Calculated properties

According to rev-vdW-DF2, the CH3C(O)O* + O* → CH2C(O)O* + OH* step on the (0001) surface of Ru (remark: not checked against measurements) has a reaction energy for separately adsorbed reactants and products of 0.76 eV. According to r²SCAN+rVV10//rev-vdW-DF2, *Al(CH3CH(CH2)CH3)3F → *Al(CH3CH(CH2)CH3)2F + *CH3CH(CH2)CH3 on IrAl(110) (Al/Ir termination) (remark: this method puts whole depositions too far uphill; a bond is so stretched that an adsorbate may be little more than its pieces) has a reaction energy for separately adsorbed reactants and products of -1.35 eV. At the CCSD(T)//PBE0-D3(BJ) level, the gas-phase reaction [Cu(Me-amd)]2 → 2 Cu(Me-amd) (Me-amd: N,N'-dimethylacetamidinato) (remark: not checked against measurements) shows an enthalpy change of dissociation at 298 K of 439.9 kJ/mol. At the r²SCAN+rVV10 level, SiCl4 adsorbed on single-layer WS2 without a substrate (coverage 0.72 per nm², intact) (remark: not checked against measurements) shows an adsorption energy, negative when adsorption is favourable of -0.38 eV.